Simulation summary

When Ir migration along the Σ5 (310)[001] symmetric tilt grain boundary in fcc Rh is calculated with RPBE (remark: the same calculation in r2SCAN missed its lab check; may depend on the cell's width), the migration activation energy E$_m$ of interstitial(cy) Ir parallel to [1$\bar{3}$0] is 0.49 eV.